[r²SCAN on r²SCAN+rVV10 geometries] amorphous SiO2 surface with Si-CH3 species at an areal density of 4.1 nm⁻², C atom (in a molecule with no bond to the surface; bonded to 2 H, O and C; one of 3 alike) of intact adsorbed (3-aminopropyl)triethoxysilane, surface concentration Γ = 0.69 nm⁻² (remark: one small patch, and a learned potential made the glass): Bader charge of C (ground state) = 0.52 e, Bader charge of C (with the core hole, counting its charge) = -0.55 e, adsorbate's gain of Bader electrons with the core hole (which overstates the charge transfer) = 0.04, range of the initial-state C 1s shifts over the like atoms (highest less lowest) = 0.32 eV
[r²SCAN on r²SCAN+rVV10 geometries] uncovered (0001) face of ruthenium, C atom (bonded to 2 H and 2 C) of intact adsorbed EtCOOH, surface concentration Γ = 0.99 nm⁻² (remark: the hole is probably overscreened in this small cell; a charge-transfer final state, so the main line may lie higher): Bader charge of C (with the core hole, counting its charge) = -1.06 e, adsorbate's gain of Bader electrons with the core hole (which overstates the charge transfer) = 0.48
[r²SCAN on r²SCAN+rVV10 geometries] surface-hydroxylated m-HfO2(-111) (2.3 OH_t and 2.3 OH_br per nm²), C atom (bonded to 3 H and Ga; C-Ga 1.97 Å) of intact adsorbed GaMe3, surface concentration Γ = 0.76 nm⁻²: Bader charge of C (ground state) = -0.39 e, Bader charge of C (with the core hole, counting its charge) = -1.21 e, adsorbate's gain of Bader electrons with the core hole (which overstates the charge transfer) = 0.11